Simulation summary

According to r2SCAN on a learned potential's geometries, an extra F atom in amorphous WSi2 (mean over cells) (remark: an unconverged hop may be higher; a learned potential made the glass) has a mean hop length along the easiest endless path of 1.2 Å.
According to r2SCAN on a learned potential's geometries, one oxygen atom introduced into the amorphous TiSi structure (ensemble average over cells) (remark: a learned potential made the glass) has a mean hop length along the easiest endless path of 1.4 Å.